Simulation summary

Crystal	Symmetry	measured	Functional	Result
CsLuHfO4	P21/m	-	r²SCAN	net magnetic moment μ 0.00 μB per atom
GeSi₂O₆	C2, no. 5	-	r²SCAN	mean atomic volume 12.9 Å³/atom
TaNSe	P213	-	r2SCANh	formation energy -0.97 eV atom⁻¹
Fe8N7	R-3m	-	r²SCAN	mean atomic volume 11.0 Å³/atom
rubidium chlorate	R3m, no. 160	density = 3.19 g/cm³ (given as specific gravity)	HSE	calculated Eg^dir 7.16 eV; density 2.99 g/cc
TiCu₄In	F4̄3m, no. 216	-	r²SCAN	net magnetic moment μ 0.00 μB per atom
AcPo	Pm3̄m, no. 221	-	GGA-PBE	net magnetic moment μ 0.15 μB per atom
Na₂PuF₆	Immm, no. 71	-	r²SCAN	mean atomic volume 13.6 Å³/atom
CsCuO2	Cmcm	-	r²SCAN	density 4.33 g/cc; E_compound − E_competing phases -78 meV/atom; atomisation energy per atom 3.71 eV atom⁻¹
CsCaZnCl5	C2/c	-	r2SCAN+rVV10	mean atomic volume 30.7 Å³/atom
HfNiB₄	Cmmm, no. 65	-	r²SCAN	incompressibility 254 GPa
sodium oxide	P4/nmm, no. 129	-	HSE	calculated Eg^dir 3.25 eV